Computed values

## low-density amorphous structure of InGaZnO₄ at 4.75 grams per cubic centimetre, O atom (bonded to 3 In and 1 Zn; 2.90 Å from the defect) at an O vacancy (charge 0; the missing O was bonded to 2 In and 1 Ga; nearest metals In at 1.5 Å, Ga at 1.9 Å, Zn at 3.0 Å, In at 3.1 Å and Ga at 3.4 Å)
DFT (r2SCAN) results
remark: not checked against measurements; a learned potential made the glass; includes a lasting rearrangement of the glass; with the core hole its sign may differ
initial-state ΔBE(O 1s) vs. the O mean in the defect-free film: -0.13 eV
initial-state contribution to the O 1s binding energy shift, referenced to the same atom with no defect present: -0.18 eV